Simulation summary

| formula | space group | system | functional | cluster-expansion ordering energy based on a machine-learned interatomic potential [meV atom⁻¹] |
|---|---|---|---|---|
| Th2SiS | I41/amd, #141 | pair: S Si | PET-MAD, in a cluster expansion on structures that the potential relaxed and DFT didn't | 23 |